formula	symmetry	system	measured	theory	remark	result
Mg2BiSbO6	R-3	-	-	HSE06+BSE	-	E_b^exc of the direct-exciton ground state 0.621 eV; lowest bright exciton energy 3.731 eV; refractive index at 589 nm including excitonic effects 2.276
TiGeO4	I-4m2, no. 119	(001)-plane biaxial strain: -1%	-	HSE06+BSE	-	E_b^exc of the direct-exciton ground state 0.439 eV; lowest bright exciton energy 3.894 eV; refractive index at 589 nm including excitonic effects 2.320
tetragonal BaWO4	-	initial space group C2/c	refractive index = 1.84 (tetragonal, at 1064 nm)	HSE06+BSE	-	E_b^exc of the direct-exciton ground state 2.305 eV; lowest bright exciton energy 4.319 eV; refractive index at 589 nm including excitonic effects 1.894
LiLa2NbO6	R3, no. 146	-	-	HSE06+BSE	doubtful	E_b^exc of the direct-exciton ground state 0.843 eV; lowest bright exciton energy 4.387 eV; refractive index at 589 nm including excitonic effects 2.281
Rb3YBr6	R-3, no. 148	-	-	HSE06+BSE	-	E_b^exc of the direct-exciton ground state 1.777 eV; lowest bright exciton energy 4.141 eV; refractive index at 589 nm including excitonic effects 1.854
LiAlO2	I-42d, no. 122	-	LiAlO2 (orthorhombic, Pna21): refractive index = 1.615 (at 589 nm, greatest principal value)	HSE06+BSE	-	E_b^exc of the direct-exciton ground state 0.969 eV; lowest bright exciton energy 6.201 eV; refractive index at 589 nm including excitonic effects 1.728
RbLiWO4	I-4, no. 82	-	-	HSE06+BSE	doubtful: the reference from which the result counts may be unsound	E_b^exc of the direct-exciton ground state 2.793 eV
CsBrF2	R-3m, no. 166	(0001)-plane biaxial strain: +0.75%	-	HSE06+BSE	-	E_b^exc of the direct-exciton ground state 3.106 eV; lowest bright exciton energy 3.570 eV
palmierite (K2PbS2O8)	-	-	refractive index = 1.712 (palmierite, at 589 nm)	HSE06+BSE	-	E_b^exc of the direct-exciton ground state 1.246 eV; lowest bright exciton energy 4.916 eV; refractive index at 589 nm including excitonic effects 1.814
Rb3BAs2	C2/c, no. 15	under 4.5 GPa	-	G0W0+BSE	-	E_b^exc of the direct-exciton ground state 0.645 eV
K2CaH3F	Immm	+0.5% biaxial strain in the (001) plane	-	HSE06+BSE	-	E_b^exc of the direct-exciton ground state 1.181 eV; lowest bright exciton energy 3.325 eV; refractive index at 589 nm including excitonic effects 1.877
Zn2TiO4	Fd-3m, no. 227	lattice parameters set to Zn2HfO4 values	unstrained Zn2TiO4 (Fd-3m): refractive index = 2.17 (at 589 nm)	HSE06+BSE	-	E_b^exc of the direct-exciton ground state 0.738 eV; lowest bright exciton energy 4.312 eV; refractive index at 589 nm including excitonic effects 2.149
AgIn2AlF6	Fm-3m	-	-	HSE06+BSE	-	E_b^exc of the direct-exciton ground state 1.536 eV
RbLi2F3	I4/mmm, no. 139	-	-	HSE06+BSE	-	E_b^exc of the direct-exciton ground state 1.567 eV; lowest bright exciton energy 8.094 eV; refractive index at 589 nm including excitonic effects 1.515
ferroelectric LiNbO3	R3c, no. 161	-	refractive index = 2.286 (single crystal, n0)	HSE06+BSE	-	E_b^exc of the direct-exciton ground state 0.701 eV; lowest bright exciton energy 4.574 eV; refractive index at 589 nm including excitonic effects 2.364
CsNaSeF6	P312, no. 149	(0001)-plane biaxial strain: -2%	-	HSE06+BSE	-	E_b^exc of the direct-exciton ground state 2.481 eV; lowest bright exciton energy 3.445 eV; refractive index at 589 nm including excitonic effects 1.635